Computed values

Within r2SCAN+U, RaLaCoMnO<sub>6</sub> (P-1) is found to have a formation energy from the elements of -2.48 eV atom⁻¹.

K<sub>2</sub>CuCl<sub>3</sub>F (Amm2) was studied in r2SCAN+rVV10, where its ρ equals 2.59 g/cc, its energy above the convex hull of competing phases equals 52 meV per atom and its cohesive energy equals 3.41 eV atom⁻¹.

Within DFT (PBE), BaMnF<sub>4</sub> (Cmc2<sub>1</sub>) is found to have a calculated energy band gap of 2.68 eV.

Within r2SCAN meta-GGA, Na3BiSnO5 (C2/m) is found to have a ρ of 5.84 g/cc, an energy above the convex hull of competing phases of 40 meV per atom and a cohesive energy of 4.00 eV atom⁻¹.

Within DFT (PBE), V<sub>5</sub>C<sub>4</sub>P (P-6m2) is found to have a magnetization M of 0.00 μB per atom.

Ca<sub>4</sub>Hg<sub>3</sub>Fe<sub>2</sub>O<sub>10</sub> (R-3m) was studied in DFT (PBEsol), where its ρ equals 6.01 g/cc.

Ba<sub>2</sub>TiGeO<sub>6</sub> (Fm-3m) was studied in r2SCAN meta-GGA, where its magnetization M equals 0.00 μB per atom.

Within a test of r2SCAN's magnetic order (no splitting calculated), KCu<sub>2</sub>F<sub>6</sub> (Ima2) is found to have a mean altermagnetic spin-splitting energy calculated with the HSE06 hybrid functional of 0.000 eV.

Within r2SCAN+U, CsMo<sub>2</sub>O<sub>2</sub>(PO<sub>4</sub>)(P<sub>2</sub>O<sub>7</sub>) (P2/c) is found to have a largest local moment of 0.43 μB, a J<sub>s</sub> of 0.00 T and an energy change from FM to the most stable non-FM ordering of -5 meV per magnetic atom.

YbNiGa2 (Cmcm) was studied in r2SCAN meta-GGA, where its G-modulus equals 39 GPa and its elastic modulus equals 102 GPa.

Within r2SCAN meta-GGA, Ta<sub>2</sub>FeCo<sub>3</sub>Al<sub>2</sub> (P-4m2) is found to have a formation energy from the elements of -0.42 eV atom⁻¹.

YCu<sub>2</sub>O<sub>4</sub> (C2/c) was studied in r2SCAN meta-GGA, where its ρ equals 6.12 g/cc, its energy above the convex hull of competing phases equals -49 meV per atom and its cohesive energy equals 5.23 eV atom⁻¹.

Within r2SCAN+U, Na<sub>5</sub>Fe<sub>4</sub>O<sub>9</sub> (P-3m1) (remark: the magnetic order is undecided) is found to have a magnetization M of 0.60 μB per atom.

Rb<sub>2</sub>AgAuI<sub>6</sub> (P2<sub>1</sub>) was studied in r2SCAN+rVV10, where its ρ equals 5.29 g/cc, its energy above the convex hull of competing phases equals 23 meV per atom and its cohesive energy equals 2.50 eV atom⁻¹.

K<sub>2</sub>Pt<sub>5</sub>Cl<sub>12</sub> (P-1) was studied in HSE06 hybrid DFT, where its calculated smallest direct gap equals 2.74 eV.

CdF<sub>2</sub> (P-3m1) was studied in r2SCAN+rVV10, where its magnetization M equals 0.00 μB per atom.